Calculated properties

| formula | case | method | remark | q(EF = E_VBM), Si [e] | stable charge state at the Si CBM [e] |
|---|---|---|---|---|---|
| missing N atom near the interface of a Si2N2O film on Si(001) | 3-coordinated site (all Si) in amorphous Si2N2O, 4.3 Å away from interface 1 | HSE | one site in one model; shallow levels aren't counted | 1 | -1 |
| interstitial O near the interfaces of the Si(001)/SiO2/HfO2 stack | 2.7 Å into the amorphous SiO2 from interface 2, the first interface of SiO2 with HfO2, bonded to 2 Si at charge -1, bonded to 2 Si at charge -2 | HISS | one site in one model; shallow levels aren't counted; its rebonding leaves an atom further out short of a bond | -1 | -2 |
| interstitial Fe near the interface of Si4O5N2 on Si(001) | 0.2 Å into the Si from interface 2, bonded to 1 N + 4 Si at charge +2, bonded to 1 N + 5 Si at charge -1 | TASK | one site in one model; shallow levels aren't counted | 1 | 0.00 |